Computed values

Q: What does r²SCAN+D3(BJ) give for ReWSe3Te (space group P3m1)?
A: The formation energy from the elements is -0.3 eV atom⁻¹.

Q: What does DFT (r2SCAN) give for TiZrGe (space group #46)?
A: The density ρ is 6.443 g cm⁻³, the average distance from each atom to its closest neighbor is 2.710 Å, the a-axis lattice constant is 5.255 Å, the b is 6.453 Å, the lattice constant c is 6.436 Å and the mean distance d_avg of the 5 nearest atoms from the Zr site is 2.793 Å.

Task: estimate the optB88-vdW result for Cs2HfCl4Br2 (space group C2/m).
Answer: compression modulus 18 GPa

Task: estimate the r²SCAN+SOC result for AuSnAs (space group #156).
Answer: calculated VBM–CBM gap 0.0 eV